Task: estimate the r2SCAN+rVV10 with HSE06 band edges result for a PdTe2 contact to BiOCl monolayer (remark: this method failed a lab check: a barrier's change between two contacts, against spectra).
Answer: p-type Schottky barrier 3.42 eV

Q: What does r2SCAN+rVV10 with HSE06 band edges give for CaZrO3 (001) with a Pt (001) overlayer?
A: The n-type Schottky barrier is 2.62 eV.

Q: What does r2SCAN+rVV10 with HSE06 band edges give for CdCl2/ZrSeS bilayer (remark: this method failed a lab check: barrier for holes)?
A: The VBM of the bottom layer relative to the top layer is 2.65 eV.

Task: estimate the r2SCAN+rVV10 result for the Ni3S2 (10-11)/CaF2 (111) interface, fit 2 (remark: this method failed a lab check: work of separation).
Answer: separation work 0.336 J m-2